When aqueous [TeCl5]⁻ (distorted square pyramidal, singlet) is calculated with ωB97M-V/SMD//B3LYP-D4 with no outer waters, the partial charge on Te from IAO population analysis is 1.57 e and the ⟨q_IAO⟩ of the Cl ligands is -0.51 e.
When aqueous [TeF2(OH)2] (seesaw, singlet) is calculated with ωB97M-V/SMD//B3LYP-D4 with no outer waters, the partial charge on Te from IAO population analysis is 2.23 e, the ⟨q_IAO⟩ of the F ligands is -0.67 e, the average IAO charge per hydroxide ligand is -0.44 e and the max q_IAO(H) is 0.419 e.
When aqueous [TeO2(OH)4]²⁻ (octahedral, singlet) is calculated with ωB97M-V/SMD//B3LYP-D4 with no outer waters, the partial charge on Te from IAO population analysis is 2.75 e, the average IAO charge per hydroxide ligand is -0.58 e, the mean IAO partial charge per oxo oxygen is -1.21 e and the max q_IAO(H) is 0.387 e.
When aqueous [TeO2F4]²⁻ (octahedral, singlet) is calculated with ωB97M-V/SMD//B3LYP-D4 with no outer waters, the partial charge on Te from IAO population analysis is 2.87 e, the ⟨q_IAO⟩ of the F ligands is -0.67 e and the mean IAO partial charge per oxo oxygen is -1.1 e.